First-principles data

| formula | case | theory | log10 of the forward rate constant in s⁻¹ (200 °C, per site at unit coverages) | log10 of the forward rate constant in s⁻¹ (300 °C, per site at unit coverages) | log10 of the forward rate constant in s⁻¹ (400 °C, per site at unit coverages) | log10 of the backward rate constant in s⁻¹ (300 °C, per site at unit coverages) |
|---|---|---|---|---|---|---|
| reaction IrF6* + Zn* → IrF5* + ZnF* on the Ir(111) surface | - | harmonic transition-state theory on RPBE//rev-vdW-DF2 | 8.7 | 9.3 | 9.7 | -3.2 |
| reaction of adsorbed N,N'-dimethylacetamidinate with adsorbed HCOOH to give adsorbed N,N'-dimethylacetamidine and adsorbed HCOO on Ru(10-11) | HMe-amd: N,N'-dimethylacetamidine, Me-amd: N,N'-dimethylacetamidinate | harmonic transition-state theory on RPBE//rev-vdW-DF2 | 7.4 | 8.4 | 9.0 | -0.1 |